First-principles data

- Hg₈In [#139]: vdW-DF-cx net magnetic moment μ 0.0 μ_B/atom
- Cu₂GaAlTe₄ [#82]: r²SCAN+rVV10 elastic shear modulus 28 GPa, tensile modulus 72 GPa
- Cu2ZnSiSe3S [Cm]: r2SCAN meta-GGA density 5.02 g/cc, formation energy with respect to competing phases 10 meV atom⁻¹, E_coh 3.59 eV per atom
- Na₃BiO₄ [#13]: r2SCAN meta-GGA E_form -1.5 eV per atom; vs lab value: formation enthalpy = -288 kcal/mol (298 K)